According to DFT-r2SCAN, an O atom (bonded to 1 In and 3 Zn; 3.31 Å from the defect) at interstitial H (charge -1; as a hydroxyl; nearest metals Zn at 2.5 Å, In at 2.6 Å, In at 2.7 Å, Zn at 2.8 Å and In at 2.8 Å) in amorphous In-Zn oxide (In:Zn = 1:1) (remark: such values missed their lab check; a learned potential made the glass; it may ionize in a larger cell; metals trap two of the electrons, and in HSE06 such forms are almost never as stable as charge +1; includes a lasting rearrangement of the glass; the sign means little, as η is near 1) has a ¹⁷O quadrupole coupling C_Q (eQV_zz/h) of 2.28 MHz and an EFG asymmetry parameter η of 0.93. According to rev-vdW-DF2, the band of the Ge-B stretch of BH2 bonded to Ge and Si (mixed with the Si-B stretch of BH2 bonded to Ge and Si; motion of the slab's own bonds; one mode per cell) at the reacting site after the step B2H6(g) → BH3* + BH3(g) (at the two atoms of one dimer (bare Si and bare Ge)) on otherwise H-covered Si(001)-2×1 (2.4 nm² cell) (remark: the product may have lower forms) has a ⟨d⟩ of the stretching bonds of 2.137 Å. According to r²SCAN+rVV10, Pca2₁ ZrO2 with 6.25% Si on the cation sites ((111) film at 0% biaxial strain, one quasi-random Zr30Si2O64 cell, single domain, axis 1 the long one and 3 along the polarization as counted from fluorite) (remark: not checked against measurements) has a clamped-film piezoelectric coefficient d33,f along the film normal of -3.13 pm/V. At the PBE0-D3(BJ)//ωB97X-D3(BJ) level, the gas-phase ion-pair formation e⁻ + toluene → CH2Ph⁺ + H⁻ + e⁻ (remark: not checked against measurements) shows a reaction threshold energy from thermochemistry at 0 K of 10.36 eV. According to DFT-r2SCAN, an O atom (bonded to 1 In and 2 Ga; 2.75 Å from the defect) at an O vacancy holding one H (charge -1; as H on metal; the missing O was bonded to 4 Ga; nearest metals Ga at 1.7 Å, Ga at 2.0 Å, Ga at 2.2 Å, Ga at 2.2 Å and Ga at 3.3 Å) in amorphous InGaO_x (In/Ga = 1/2) (remark: not checked against measurements; a learned potential made the glass; it may ionize in a larger cell; metals trap two of the electrons, and in HSE06 such forms are almost never as stable as charge +1; without the cell's charged background, about 0.2 eV higher per unit of positive charge; with the core hole its sign may differ) has an initial-state contribution to the O 1s binding energy shift from the average over O atoms in the defect-free film of 0.82 eV and an initial-state O 1s core-level binding energy shift relative to the same atom in the defect-free structure of 0.20 eV. At the PBEsol on rescaled r²SCAN geometries level, interstitial H paired with Ti substituting for Mo in Mo [Im-3m, cubic] (108-site supercell) (remark: not checked against measurements; only an order of magnitude, with no vibrational entropy) shows a log₁₀ K_pair at 100 °C (dilute-limit equilibrium ratio of pair concentration to the product of isolated-solute concentrations, all per host atom) of 3.6 and a log₁₀ K_pair at 400 °C (dilute-limit equilibrium ratio of pair concentration to the product of isolated-solute concentrations, all per host atom) of 2.3. According to r²SCAN ΔSCF on r²SCAN+rVV10 geometries, an O atom (in Cl2H2MoO2; bonded to H and Mo; one of 2 alike) of the adsorbed product of the step O-MoCl3(OH)* + H2O → O-MoCl2(OH)2* + HCl (earlier: MoCl5 binds at O-H and loses Cl as HCl, then H2O replaces the grafted group's Cl with OH, releasing HCl) on (101) surface of α-cristobalite SiO2 with a single-silanol density of 4.9 nm⁻² (coverage 0.61 per nm²) (remark: its lab check passed, but had no case like this; the product may have lower forms) has an O 1s core-electron binding energy (CEBE) from the adsorbate-free substrate's vacuum level on a scale anchored to one measured line of 537.72 eV, an O 1s CLS relative to the substrate component of -0.26 eV, an O 1s BE shift from the substrate line (initial-state part only) of 0.63 eV and a ΔBE_final(O 1s) vs. substrate peak of -0.89 eV. At the rev-vdW-DF2 with HSE06 band edges level, In on Mo's site in 2H-MoS2 [P63/mmc] (with the pure elements as reservoirs) (remark: a lower state may be missing; not checked against measurements) shows a formation energy (EF = Eg/2) of 4.90 eV and a favored charge state for the Fermi level at the gap center of -1 e. According to PBEsol on HSE06 geometries, Ti on Zr's site in monoclinic ZrO2 [P21/c] (charge -2, spin 1, about C1 symmetry, nucleus: O with 2 Zr at 1.98 to 2.08 Å and 1 Ti at 2.15 Å, 2.15 Å from the atom with the most spin) has a ¹⁷O isotropic hyperfine coupling constant of 2.22 MHz, a ¹⁷O anisotropic hfi parameter (A∥ − a)/2 of -0.47 MHz, an oxygen-17 quadrupole coupling constant (QCC) of 0.34 MHz and an atomic spin population (Voronoi partitioning) of 0.016 electrons. At the DFT-PBEsol level, the (301)[010] symmetric tilt boundary of C11b-WSi2 (remark: not checked against measurements) shows a grain boundary energy of 1.873 J m⁻². At the transition-state theory with Eckart tunneling on ωB97M-V//ωB97X-D3(BJ) level, the gas-phase reaction RuO4 + Si(NH2)(OSiH3)3 → RuO3(NHSi(OSiH3)3)(OH) (second reactant: a molecular model of an amino group on oxide; surface modeled: silicon oxynitride) (remark: not checked against measurements; spin-contaminated; part of the path wasn't followed, so the barrier may be higher) shows a log10 rate constant (cm3 molecule-1 s-1, 100 °C, high-P limit) of -33.6, a log10 rate constant (cm3 molecule-1 s-1, 200 °C, high-P limit) of -29.8, a log10 rate constant (cm3 molecule-1 s-1, 300 °C, high-P limit) of -27.3 and a log10 rate constant (cm3 molecule-1 s-1, 400 °C, high-P limit) of -25.5. At the ωB97M-V//ωB97X-D3(BJ) level, the gas-phase dissociative ionization e⁻ + GeClBr3 → GeClBr2⁺ + Br + 2 e⁻ (remark: not checked against measurements) shows a reaction threshold energy from thermochemistry at 0 K of 11.25 eV. According to r²SCAN-D4//PBE0-D3(BJ), the gas-phase reaction V(tBu)4 → VH(tBu)3 + Me2C=CH2 (remark: not checked against measurements) has an enthalpy of activation at 298 K (one step) of 136.6 kJ/mol. At the r²SCAN+rVV10 level, MoCl5 adsorbed on a full inhibitor layer of CF3COOH (bound by CF3COOH + NH2* → C2O2F3* + NH3; 3.4 per nm²), less one molecule per cell, on a-Si3N4 with 4.3 NH2/nm² and 4.3 NH/nm² (1.16 nm² cell) (remark: one patch of a glass that a learned potential made; the slab has a lower form) shows a minimum Cl(molecule)–H(surface) distance of 2.38 Å, a minimum Mo(molecule)–N(surface) distance of 2.35 Å, a vertical position of the precursor's Mo atom relative to the topmost non-hydrogen atom of the unperturbed layer, positive above of -1.7 Å and a Bader net charge of the adsorbate of -0.12 e. According to ωB97X-D3(BJ), gaseous MnI(CO)2⁺ (sextet, cation of: dicarbonyliodomanganese) has a Hirshfeld charge of the manganese atom of 0.52 e, a Hirshfeld charge of the iodine atom of -0.06 e, a sum of the C and O Hirshfeld charges in each carbonyl ligand of 0.27 e, a Hirshfeld spin on Mn of 4.62, a Hirshfeld spin on I of 0.22 and a Hirshfeld-integrated spin density on each CO fragment of 0.08. According to LAK on r²SCAN geometries, an H on metal at an O vacancy holding one H (charge -1; with two electrons trapped on metals) in amorphous In-Ga-Zn oxide (In:Ga:Zn = 1:3:6) (remark: such values missed their lab check, which had only other elements; a learned potential made the glass; some sites may ionize in a larger cell; some sites aren't minima in HSE06; some sites include a lasting rearrangement of the glass; most sites are probably less stable than at charge +1) has a ²H quadrupole coupling e²qQ/h (C_Q), average magnitude over 12 sites of 0.069 MHz, a smallest absolute ²H quadrupole coupling constant C_Q among 12 sites of 0.029 MHz, a largest absolute ²H quadrupole coupling constant C_Q among 12 sites of 0.099 MHz, a 1σ scatter of absolute ²H C_Q values over 12 sites of 0.019 MHz, a size of the quadrupole coupling C_Q of ²H (mean over the 4 sites where it's bonded to 1 Ga and 1 Zn) of 0.078 MHz and a size of the quadrupole coupling C_Q of ²H (mean over the 3 sites where it's bonded to 1 In and 1 Zn) of 0.068 MHz.